First-principles data

[DFT-PBEsol] Al3Zr [I4/mmm, tetragonal], substitutional Zr on the Al sublattice paired with a single Al vacancy, D0₂₃ structure (remark: the same calculation in r2SCAN missed its lab check on diffusion in compounds): effective E_f of the defect in stoichiometric material at 300 °C = 3.10 eV
[RPBE] Rh vacancy on Si-terminated B20 RhSi(110), without reconstruction, thermodynamically most stable termination (remark: not checked against measurements): E_form^eff (T = 300 °C, vs. bulk crystal at exact stoichiometry) = 0.65 eV
[DFT-PBEsol] Ni adatom on Al-terminated D513 Ni2Al3(0001), without reconstruction, thermodynamically most stable termination (remark: not checked against measurements; this ideal face wouldn't be stable in equilibrium): E_form^eff (T = 300 °C, vs. bulk crystal at exact stoichiometry) = 0.82 eV
[DFT-PBEsol] Al3Lu [Pm-3m, cubic], Lu_i defect (remark: not checked against measurements; its lowest form is Lu on Al's site plus Al interstitial): effective E_f of the defect in stoichiometric material at 300 °C = 3.65 eV, Eb for Lu on Al's site and Al interstitial (positive = bound) = 0.54 eV